First-principles data

DFT-PBEsol gives a lone Mo adatom on the Co-alloyed Cu(111) surface, with Co in 25% of top-layer sites (remark: functionals disagree on its spin; the added element's arrangement is assumed) a closest Co separation at the energetically most favourable adsorption site of 2.02 Å, a vertical distance above the outermost atom of the clean surface, at the minimum-energy site of 1.62 Å, a q$_{Bader}$ at the most stable adsorption site of 0.43 e and an adatom local spin magnetic moment, magnitude, by Hirshfeld analysis at the energetically most favorable site of 1.75 μ_B.